Calculated properties

r2SCAN+rVV10 predicts that monoclinic AlBN₂ (Cm) (+0.5% biaxial strain parallel to (001)) (remark: doubtful) has a reciprocal of the direction-averaged inverse hole effective mass of 0.953 mₑ.
PBEsol gives ZrN (P63/mmc) (-0.5% biaxial strain in the (11-20) plane) a N(E) within ~0.2 eV of EF of 0.259 states/eV per atom, a strain energy of 1.104 meV/atom and an average in-plane stress (tensile positive) of -2.896 GPa.
HSE06@PBE predicts that monoclinic In₂GaAlS₆ (Cm) (+3% biaxial strain parallel to (010)) has a calculated direct gap Eg,dir of 2.371 eV.
PBEsol predicts that tetragonal IrCu₂Al₃ (P4/mmm) has a N(E) within ~0.2 eV of EF of 0.345 states/eV per atom.
PBEsol gives tetragonal Nb₂Se₅ (I4/mmm) a calculated bandgap energy of 0.00 eV.
GLLB-SC gives trigonal In₃GaSe₃S (P3m1) (-0.5% biaxial strain parallel to (0001)) a reciprocal of the direction-averaged inverse hole effective mass of 0.257 mₑ.
PBEsol predicts that W3Mn3B4 (Amm2) (+3% uniaxial strain along [001]) has a lattice parameter a of 3.106 Å, a lattice parameter b of 8.006 Å, a c of 8.152 Å, a mass per unit volume of 12.45 g/cc, a ⟨dNN⟩ of 2.109 Å and a shortest W–neighbor distance in the first coordination shell of 2.291 Å.
PBE+U gives rhombohedral Cu₄VNi₃O₈ (R-3m) a lattice parameter a of 5.996 Å and a c of 15.13 Å.
GW (G0W0@PBE) predicts that tetragonal PbTiO3 (P4mm) has a calculated direct gap Eg,dir of 3.816 eV.
LDA gives monoclinic InAl₃AsBi₃ (Cm) (under biaxial strain of +2.4% in the (001) plane, other dimensions fixed) a calculated bandgap energy of 0.00 eV.
r2SCAN gives rhombohedral Zn₂SnGeO₆ (R3) (remark: doubtful: it includes the strain energy of another functional's geometry) an enthalpy of formation of -1.70 eV atom⁻¹.
PET-MAD-S 1.6 (machine-learned potential) predicts that tetragonal Pb₃C₂Ge (I-4m2) has a modulus of rigidity (Hill average) of 28.08 GPa, a Young's modulus E in the Hill approximation of 73.28 GPa, an elastic stiffness constant C11 of 100.8 GPa, an elastic stiffness constant C12 of 38.52 GPa, an elastic stiffness constant C13 of 49.14 GPa and an elastic stiffness constant C33 of 88.02 GPa.
GLLB-SC gives orthorhombic AsNbO₄ (Pna2₁) (+1.6% [001] uniaxial strain) an average electron effective mass of 2.37 mₑ.
r2SCAN+rVV10 gives trigonal strontium magnesium niobate (P-3m1) a V/N of 12.7 Å³/atom.
PBE+U gives orthorhombic MnCu₂O₃ (Pmmn) a calculated gap between occupied and unoccupied bands at the sampled k-points (may overestimate the band gap, reported as 0 below 0.1 eV) of 0.00 eV.
GFN1-xTB (tight binding) gives trigonal Ga₆NAs₅ (P3m1) a lowest optical phonon frequency at Γ (imaginary shown as negative) of 30.53 cm-1.
rev-vdW-DF2 predicts that WMoO6 (P21/m) has a reciprocal of the direction-averaged inverse hole effective mass of 1.748 mₑ.
PBEsol gives a 2D slab of H₂CdO₂ (isotropic in-plane strain of -2%) an out-of-plane distance between the outermost atoms of 4.197 Å, a shortest Cd–neighbor distance in the first coordination shell of 2.287 Å and a maximum first-shell bond length around cadmium of 2.287 Å.
SevenNet-l3i5+D3(BJ) (machine-learned potential) gives tetragonal ordered Ge₀.₅Si₂.₅N₄ (I-4) (-2% biaxial strain parallel to (110)) a strain energy of 13.48 meV/atom and an average in-plane stress (tensile positive) of -11.33 GPa.
revPBE+D3(BJ) predicts that rhombohedral GeSi₄C₄Sn (R3m) has a V/N of 12.8 Å³/atom.
PBE predicts that cubic SrTiO3 (Pm-3m) (+1% biaxial strain in the (001) plane) has a mass per unit volume of 4.909 g/cc, a ⟨dNN⟩ of 2.138 Å, a shortest O–neighbor distance in the first coordination shell of 1.959 Å, a maximum first-shell bond length around oxygen of 1.990 Å and a strain perpendicular to the (001) plane of -0.604 %. In the lab, unstrained SrTiO3 (Pm-3m) shows a density of 5.123 g/cm³ (298 K).
HSE06 predicts that WZ gallium arsenide (-0.75% biaxial strain parallel to (0001)) has a calculated direct gap Eg,dir of 1.330 eV. Measurements on unstrained GaAs (F-43m) find a band gap of 1.43 eV (bulk).
r2SCAN predicts that tetragonal PdPtGe₂ (P4mm) (space group Pmm2 prior to optimization) (remark: doubtful: it includes the strain energy of another functional's geometry) has an enthalpy of formation of -0.37 eV atom⁻¹.
PET-OMat-S+D3(BJ) (machine-learned potential) predicts that Cd4SeTe3 (Pmm2) (-4.5% biaxial strain in the (100) plane, other dimensions held) has a strain energy of 42.82 meV/atom and an average in-plane stress (tensile positive) of -5.062 GPa.
PET-OMat-S (machine-learned potential) predicts that rutile cobalt(II) fluoride (-1.2% biaxial strain parallel to (001)) has a strain energy of 1.493 meV/atom and an average in-plane stress (tensile positive) of -1.668 GPa.
vdW-DF-cx gives rhombohedral RuNiSi₄ (R-3m) a calculated bandgap energy of 0.00 eV.
PBEsol predicts that ZrTi2N3 (P-3m1) (P3m1 order with 33% unlike pairs) has a V/N of 10.1 Å³/atom.
PBE gives cubic strontium pyrotantalate (Fd-3m) (cell parameters taken from Ca₂Ta₂O₇) a reciprocal of the direction-averaged inverse hole effective mass of 1.288 mₑ.
PW91 predicts that Sr2TiSnO6 (P4/mmm) has a calculated direct gap Eg,dir of 2.321 eV.
PBE predicts that Cd4HgZnS6 (Cm) (at 4 GPa) has a lattice parameter a of 17.76 Å, a lattice parameter b of 4.042 Å, a c of 8.121 Å, a mass per unit volume of 5.317 g/cc and a ⟨dNN⟩ of 2.448 Å.
HSE06@PBE gives orthorhombic ordered Hf₀.₇₅Zr₀.₂₅O₂ (Pmm2) (+3% biaxial strain parallel to (010)) a calculated bandgap energy of 6.34 eV.
PBEsol gives wurtzite magnesium telluride (P6₃mc) a calculated bandgap energy of 2.39 eV. As measured, MgTe (P63mc) has a band gap of 3.49 eV (β, wurtzite, direct).